Computed values

CrCo (space group P4/mmm), (110) surface, 8.6 Å film | PBE (remark: doubtful) | density of states N(E) averaged over approximately EF ± 0.2 eV 1.275 states/eV per atom
Cu2Sb-type MnAlGe (space group P4/nmm), (001) surface, 17.5 Å film | PBEsol | density of states N(E) averaged over approximately EF ± 0.2 eV 0.575 states/eV per atom | spin polarisation in the vicinity of the Fermi level -23.36 % | largest on-site spin moment 2.053 μ_B
Nb₂GaC (10-10) surface (space group No. 194), film thickness 10.7 Å | LDA | density of states N(E) averaged over approximately EF ± 0.2 eV 0.543 states/eV per atom
TiSn₂Se₆ (space group No. 12), nanosheet, 2L | r2SCAN | density of states N(E) averaged over approximately EF ± 0.2 eV 0.148 states/eV per atom